Task: estimate the vdW-DF3-opt1 result for lithium tetraselenophosphate (space group Pmn21, orthorhombic) (remark: doubtful: it includes the strain energy of another functional's geometry).
Answer: E_form -0.77 eV/atom

Q: What does LDA give for HfZr3Pt2 (space group P4mm)?
A: The E_form is -0.75 eV/atom.

Task: estimate the r²SCAN result for ZnZrSc2 (space group P4/mmm, tetragonal).
Answer: E_form -0.21 eV/atom

Q: What does PBEsol give for Zr6C (space group P-31m)?
A: The E_form is -0.23 eV/atom.

Task: estimate the r2SCAN+SOC result for Sc2ZrMg (space group Pmm2).
Answer: E_form 0.05 eV/atom

Task: estimate the HSE06 result for Zn3CaSSe3 (space group P3m1, trigonal) (remark: doubtful: it includes the strain energy of another functional's geometry).
Answer: E_form -1.07 eV/atom

Q: What does PBEsol give for ordered HgPbTe0.5Se1.5 (space group Fmm2, orthorhombic)?
A: The E_form is -0.17 eV/atom.

Q: What does HSE06 give for Mg5TiGa2 (space group C222)?
A: The E_form is -0.05 eV/atom.

Task: estimate the LDA result for NbTaBaF6 (space group P312, trigonal).
Answer: E_form -2.97 eV/atom

Q: What does mBEEF give for SnCs2Cl2Br2 (space group I4/mmm, tetragonal)?
A: The E_form is -1.73 eV/atom.

Task: estimate the HSE06 result for Ga4Co3Ti (space group P4/mmm, tetragonal).
Answer: E_form -0.17 eV/atom

Q: What does SCAN give for WTi2 (space group P-3m1, trigonal) (remark: doubtful: it includes the strain energy of another functional's geometry)?
A: The E_form is -0.02 eV/atom.

Q: What does optPBE-vdW give for Cu2PbSrO2S2 (space group P3m1, trigonal)?
A: The E_form is -1.15 eV/atom.

Q: What does optB88-vdW give for BiCdBaK2Sb (space group I212121, orthorhombic)?
A: The E_form is -0.58 eV/atom.

Q: What does r²SCAN give for ordered In0.2Ga0.8P0.6Sb0.4 (space group R3m, rhombohedral)?
A: The E_form is -0.31 eV/atom.

Task: estimate the r²SCAN result for CoAuNa2O4 (space group Pm, monoclinic).
Answer: E_form -1.16 eV/atom

Q: What does PET-OMat-S (machine-learned potential) give for HfZrTiTe3S3 (space group P1) (remark: doubtful: it includes the strain energy of another functional's geometry)?
A: The E_form is -1.13 eV/atom.

Q: What does SCAN+rVV10 give for ordered AuSn0.5Ge0.5Te2 (space group Fmm2, orthorhombic) (remark: doubtful: it includes the strain energy of another functional's geometry)?
A: The E_form is 0.01 eV/atom.

Task: estimate the PBEsol+SOC result for PtRh2V (space group P4/mmm, tetragonal) (remark: doubtful: it includes the strain energy of another functional's geometry).
Answer: E_form -0.43 eV/atom

Q: What does PBEsol give for Ga5Sb3Te3 (space group Pmm2)?
A: The E_form is -0.18 eV/atom.

Q: What does PET-OMat-S (machine-learned potential) give for PdTiZr (space group P4/nmm, tetragonal) (remark: doubtful: it relaxed to a cell whose proportions differ from the given one's by over 8%)?
A: The E_form is -0.46 eV/atom.

Q: What does SevenNet-l3i5 (machine-learned potential) give for Tl2PdBr6 (space group Fm-3m, cubic)?
A: The E_form is -0.65 eV/atom.

Q: What does PET-OMat-S (machine-learned potential) give for CaAuHg3 (space group I4mm)?
A: The E_form is -0.31 eV/atom.

Task: estimate the LDA result for Hf3La (space group Cmmm, orthorhombic) (remark: doubtful: it includes the strain energy of another functional's geometry).
Answer: E_form 0.25 eV/atom